Computed values

[transition-state theory on rev-vdW-DF2//r2SCAN+rVV10] (101) surface of α-cristobalite SiO₂ with an areal chlorine density of 4.9 nm⁻², reaction BuSH → SBu* + H* (by S-H scission, opening one of the surface's Si-O bonds; BuSH = butanethiol), surface cell area 1.63 nm², p = 10 Pa (remark: this method missed its lab check on sticking probabilities; a lower path may exist; the product can fall back, so it assumes a further step that takes 1 s; with estimated vibrations): log10 of the net rate per site in s⁻¹ at 150 °C, ignoring competing reactions = -26.7, log10 of the net rate per site in s⁻¹ at 250 °C, ignoring competing reactions = -24.4, log10 of the net rate per site in s⁻¹ at 350 °C, ignoring competing reactions = -22.7, log10 of the net rate per site in s⁻¹ at 450 °C, ignoring competing reactions = -21.6
[transition-state theory on r2SCAN+rVV10] bare W(110) surface, reaction Hf(NMe2)4 → Hf(NMe2)3* + NMe2* (Hf(NMe2)4 = tetrakis(dimethylamido)hafnium) at a full inhibitor layer of diethyl sulfide (bound by Et2S → C2H5S* + C2H5*; 2.7 per nm²), surface cell area 1.48 nm², p = 10 Pa (remark: not checked against measurements; the inhibitors move aside, over an unknown barrier; the product can fall back, so it assumes a further step that takes 1 s; with estimated vibrations): log10 of the net rate per site in s⁻¹ at 150 °C, ignoring competing reactions = -32.0, log10 of the net rate per site in s⁻¹ at 250 °C, ignoring competing reactions = -29.7, log10 of the net rate per site in s⁻¹ at 350 °C, ignoring competing reactions = -28.1